Computed values

A neutral Pd(Au) center in PdAu intermetallic (space group R-3m) (32-atom cell, Au-rich) was studied in PET-OMAD-S (machine-learned potential), where its formation energy equals 0.18 eV.
A neutral v(La) center in MgLaGa intermetallic (space group P31m) (27-atom cell, from the pure elements) was studied in PET-OMat-S (machine-learned potential), where its formation energy equals 2.70 eV.
Within PBE, a neutral Zr vacancy in Zr2Ga (space group I4/mcm) (24-atom cell, Zr-rich) is found to have a formation energy of 3.33 eV.
A neutral Si interstitial in ZnSiN2 (space group P3m1) (36-atom cell, from the pure elements) was studied in PBE+D3 (remark: doubtful: it includes the strain energy of another functional's geometry), where its formation energy equals 4.10 eV.